CuS in F-43m, #216
functional: r²SCAN
density ρ: 4.61 g/cm3
decomposition energy ΔEd (compound minus competing phases): 15 meV per atom
atomization energy per atom: 3.70 eV atom⁻¹
Fermi-level density of states: 0.82 per eV per atom
experiment: CuS (P63/mmc): density = 4.6 g/cm³ (288 to 298 K), cohesive energy = 3.473 eV per atom (298 K)

NaGaBiSb3 in Pnma, #62, (1 0 1) facet
functional: r2SCAN+rVV10
surface energy γ: 0.54 J/m2

Mg4RhPt6As6 in Im-3m
functional: r²SCAN
density ρ: 10.72 g/cm3
decomposition energy ΔEd (compound minus competing phases): 186 meV per atom
atomization energy per atom: 4.29 eV atom⁻¹
Fermi-level density of states: 0.30 per eV per atom

Ca2LuTaN4 in P2/c, #13
functional: HSE
computed bandgap: 1.82 eV

CaLaNb2O3N3 in Pmc21, #26
functional: HSE
computed bandgap: 2.87 eV

Ge2Te3 in C2, #5, (0 0 1) facet
functional: r2SCAN+rVV10
ionization potential (IP): 5.31 eV

BaV2Si4O12 in C2/m, #12, temperature: 300
functional: Boltzmann equation in r2SCAN+U
remark: without scattering by spins
r2SCAN+U BTE lattice thermal conductivity κ_lat at 300 K, averaged over x, y and z: 5.84 W/mK
lattice thermal conductivity along the least conductive direction at 300 K (r2SCAN+U): 2.37 W/mK
lattice thermal conductivity anisotropy κ_max/κ_min at 300 K (r2SCAN+U): 3.4

Cs4Sc2S5 in P-1, #2, temperature: 300
functional: Boltzmann equation in the hybrid HSE06
remark: relaxed again to an a axis 8% longer than its try's
mean phonon Γ/ω (HSE06, 300 K): 10.3 %

Li4ZnP2 in Cc, #9
functional: r2SCAN+rVV10
computed bandgap: 1.57 eV

BaB6O4N4 in C2/c, #15, temperature: 300
functional: r²SCAN
four-phonon scattering fraction for heat-carrying modes at 300 K from the Boltzmann transport equation with r2SCAN: 23.4 %
phonon MFP at 50% of cumulative κL at 300 K from the Boltzmann transport equation with r2SCAN: 9.0 nm

CoSb3 in Im-3
functional: r²SCAN
density ρ: 7.59 g/cm3
decomposition energy ΔEd (compound minus competing phases): -74 meV per atom
atomization energy per atom: 3.23 eV atom⁻¹
experiment: density = 7.64 g/cm³ (skutterudite, 298 K, X-ray density)

cristobalite-type BPO4
functional: r²SCAN
shear modulus G: 66 GPa
Young's modulus: 148 GPa

TaSe3 in P21/m, #11
functional: optB86b-vdW
average volume per atom: 22.0 Å³ per atom

KCa3Nb4O12 in Im-3, #204
functional: r2SCAN, from the optical spectrum
Drude plasma energy ħω_p: 4.18 eV

Y4Se3S in R-3m, #166
functional: isotropic Eliashberg theory in r2SCAN
superconducting transition temperature from isotropic Eliashberg theory: 1.5 K

half-Heusler YNiBi, (1 1 0) facet, spin-unpolarized
functional: r²SCAN
surface energy γ: 1.21 J/m2

HfTiN2 in I41/amd, #141
functional: r²SCAN
formation energy: -1.91 eV atom⁻¹

CsNaCaI3Br in Cmc21, #36
functional: r²SCAN
K0: 11 GPa

SiO2 in C2/m, #12, gap: HSE06, wavelength: 589, thickness: 500
functional: r2SCAN with independent particles and HSE06's gap, where absorption reaches 1 per μm
remark: 0.61 eV above the gap
photon energy at α = 1 × 10⁴ cm⁻¹: 9.08 eV

Sc6SeS4 in C2/m, #12
functional: r2SCAN, from the optical spectrum
Drude plasma energy ħω_p: 2.43 eV

Sr2HfO4 in Pbca, #61
functional: r2SCAN, of the electrons alone, at long wavelengths
birefringence: 0.018
refractive index n: 1.940

Sm3Au3Bi4 in I-43d, #220
functional: r²SCAN
shear modulus G: 38 GPa
Young's modulus: 97 GPa

BaHg2As2 in I41/amd, #141
functional: G0W0 with spin-orbit coupling
computed bandgap: 1.32 eV

Sc2TiNbCN3 in P63mc, #186
functional: GGA-PBEsol
shear modulus G: 192 GPa
Young's modulus: 462 GPa

Rb2Mg3Te4 in Pm, #6
functional: r2SCAN+rVV10
frequency of the lowest-lying optic mode at the zone centre: 33 cm^-1
maximum phonon frequency ω_max at Γ (with NAC): 311 cm^-1
average frequency of the IR-active modes: 57 cm^-1

YTiO3 in P-1, #2, double counting: following, bands: r2scan, kelvin: 600, wavelength: 633
functional: r2SCAN+DMFT at 600 K with no U on the anions
DMFT-calculated reflectivity R at λ = 633 nm: 38 %
DMFT-calculated linear absorption coefficient for 633 nm light: 36.8 per μm
DMFT absorption onset (α = 5 μm⁻¹) in the insulating state: 0.9 eV
solar absorptance αs of the 200 nm insulating film (DMFT): 85 %

HgGeSe in P21/m
functional: r2SCAN+rVV10, for the best-conducting or the mean polarisation
remark: above a zero of ε1 at 0.60 eV that is too damped to count
energy ħω_pl of the lowest plasma resonance (highest-conductivity or mean polarisation): 14.84 eV

SeO2 in P41212, #92
functional: HSE
computed bandgap: 3.88 eV

CsRbGa2TaO5(AsO4) in P212121
functional: r²SCAN
density ρ: 4.64 g/cm3
decomposition energy ΔEd (compound minus competing phases): 39 meV per atom
atomization energy per atom: 5.09 eV atom⁻¹

pyrite-type CdSe2
functional: r2SCAN+rVV10
highest principal lattice thermal conductivity (LTC) at 300 K from an r2SCAN phonon BTE calculation: 1.71 W/mK

YCoC2 in Amm2, #38
functional: r²SCAN
r2SCAN resistivity of a square wire of width 8 nm at 300 K: 72.0 μΩ·cm

SnGeS2 in P21/m, temperature: 600, bands: hse06, carriers: electrons, doping: 19
functional: phonons at Γ and the response to a field (r2SCAN+rVV10)
zero-frequency dielectric constant ε(0) given to AMSET: 23.1
ħω_po: 33 meV